DFT results

cubic AlP, (110) facet, 7.7 Å thick | DFT (PBE) (remark: doubtful: it includes the strain energy of another functional's geometry) | surface formation energy 0.89 J/m²
L10 MnGa in P4/mmm, (110) surface, 5.8 Å film | AM05 (remark: doubtful: it includes the strain energy of another functional's geometry) | surface formation energy 1.88 J/m²
Al$_4$CuRh in I422, (100) facet, 8.9 Å thick | DFT (PBEsol) (remark: doubtful: it includes the strain energy of another functional's geometry) | surface formation energy 1.87 J/m²
In$_3$Lu$_2$N$_5$ in Immm, (010) facet, 9.5 Å thick | optB88-vdW (remark: doubtful: it includes the strain energy of another functional's geometry) | surface formation energy 1.11 J/m²
LiInO2 in I41/amd, (001) surface, 4.6 Å film | SevenNet-l3i5 (machine-learned potential) | surface formation energy 0.73 J/m²
wurtzite InAs in P6$_3$mc, (10-10) facet, 7.4 Å thick | RPBE (remark: doubtful: it includes the strain energy of another functional's geometry) | surface formation energy 0.32 J/m² [measured: InAs (F-43m): surface energy 0.43 J/m² (single crystal, (110) face, indentation)]
CaAgGaSb2 in P3m1, (11-20) surface, 4.5 Å film | DFT (PBEsol) | surface formation energy 0.44 J/m²
CsI in Fm-3m, (110) surface, 10.8 Å film | PBE+D3(BJ) (remark: doubtful: it includes the strain energy of another functional's geometry) | surface formation energy 0.21 J/m²
In$_2$S$_2$Se in C2, (100) facet, 4.9 Å thick | PET-OMat-S (machine-learned potential) | surface formation energy 0.24 J/m²
Al$_2$B$_3$N$_5$ in C2, (100) facet, 9.4 Å thick | DFT (PBEsol) | surface formation energy 2.43 J/m²
monoclinic Y$_2$O$_3$ in C2/m, (100) facet, 11.3 Å thick | r2SCAN meta-GGA (remark: doubtful: it includes the strain energy of another functional's geometry) | surface formation energy 1.30 J/m² [measured: Y2O3 (monoclinic, C2/m): mean surface energy 2.78 J/m² (surface enthalpy)]
HfNb$_2$TaC$_3$ in R3m, (11-20) facet, 7.9 Å thick | DFT (PBE) | surface formation energy 3.01 J/m²
NiPdSi$_2$ in Pmc2$_1$, (010) facet, 17.8 Å thick | DFT (PBEsol) (remark: doubtful: it includes the strain energy of another functional's geometry) | surface formation energy 2.05 J/m²
PtMn$_3$ in P6$_3$/mmc, (10-10) facet, 8.9 Å thick | DFT (PBEsol) (remark: doubtful) | surface formation energy 2.92 J/m²
FeSi-type CoSi, (001) facet, 6.6 Å thick | PET-OMat-S (machine-learned potential) | surface formation energy 1.90 J/m²
HfO$_2$ in P4$_2$/nmc, (100) facet, 3.5 Å thick | revPBE (remark: doubtful: it includes the strain energy of another functional's geometry) | surface formation energy 0.66 J/m²